Computed values

Calculations on PbSi (No. 216) with PBE (remark: without LO-TO splitting) yield a highest zone-center phonon of 271 cm⁻¹.
Calculations on MgVPBr (No. 25) with MACE-MPA-0 (machine-learned potential) (remark: without LO-TO splitting) yield a highest zone-center phonon of 370 cm⁻¹.
Calculations on carbon (No. 166) ((0001) in-plane biaxial strain of +1.6%) with rev-vdW-DF2 (remark: without LO-TO splitting) yield a highest zone-center phonon of 1470 cm⁻¹. In experiments on unstrained C (diamond, Fd-3m), the highest zone-centre phonon is 1331 cm⁻¹ (Raman).
With MACE-MPA-0 (machine-learned potential), we obtain for InSn (No. 194) ((11-20) in-plane biaxial strain of -0.5%) (remark: without LO-TO splitting) a highest zone-center phonon of 117 cm⁻¹.
With PET-OMat-S (machine-learned potential), we obtain for ordered Ge0.5Si0.5O2 (No. 65) (+1% uniaxial deformation along [001]) (remark: without LO-TO splitting) a highest zone-center phonon of 836 cm⁻¹.
With PET-OMat-S (machine-learned potential), we obtain for VO2 (P42/mnm) (on the lattice of SnO2) (remark: without LO-TO splitting) a highest zone-center phonon of 467 cm⁻¹. Experiment gives unstrained VO2 (low-temperature phase, P21/c) a highest zone-centre phonon of 710 cm⁻¹ (infrared-active, E perpendicular to a_m, infrared spectroscopy).
With MACE-MPA-0 (machine-learned potential), we obtain for Ru2P3 (P63/mmc) (remark: without LO-TO splitting) a highest zone-center phonon of 267 cm⁻¹.
With PBE, we obtain for RbSrBr2I (No. 123) (remark: without LO-TO splitting) a highest zone-center phonon of 164 cm⁻¹.
Calculations on TaGeC2 (No. 186) (at the lattice parameters of TaSiC2) with LDA (remark: without LO-TO splitting) yield a highest zone-center phonon of 724 cm⁻¹.
With rVV10, we obtain for InGaSSe (No. 187) (remark: without LO-TO splitting) a highest zone-center phonon of 300 cm⁻¹.
With SevenNet-l3i5 (machine-learned potential), we obtain for W2PdNi (No. 47) (remark: without LO-TO splitting) a highest zone-center phonon of 226 cm⁻¹.
With Stillinger-Weber (force field), we obtain for ordered Cd0.5Hg0.5S (No. 156) ((0001) in-plane biaxial strain of +1.5%) (remark: without LO-TO splitting) a highest zone-center phonon of 363 cm⁻¹.
Calculations on KO4I (F-43m) with PBE (remark: without LO-TO splitting) yield a highest zone-center phonon of 802 cm⁻¹.
Calculations on ordered Cd0.5Zn0.5Te (No. 156) (pressure: 3 GPa) with PET-OMat-S+D3(BJ) (machine-learned potential) (remark: without LO-TO splitting) yield a highest zone-center phonon of 197 cm⁻¹.
With MACE-MPA-0 (machine-learned potential), we obtain for In2GaAlSe6 (P-6m2) (remark: without LO-TO splitting) a highest zone-center phonon of 311 cm⁻¹.
Calculations on Hf3WO8 (No. 47) with MACE-MPA-0 (machine-learned potential) (remark: without LO-TO splitting) yield a highest zone-center phonon of 660 cm⁻¹.